antipolar Pbca phase of Hf0.5Zr0.5O2 with Sm substituted on 18.8% of the cation sites and 4.69% of the O sites vacant for charge compensation, stress-free, one quasi-random Hf13Zr13Sm6O61 cell by r²SCAN+rVV10 (remark: the antipolar phase is strongly distorted) => effective coordination number of Sm 7.0, mean bond length of Sm 2.356 Å, effective coordination number of Hf 6.5, mean bond length of Hf 2.130 Å, effective coordination number of Zr 6.5, mean bond length of Zr 2.142 Å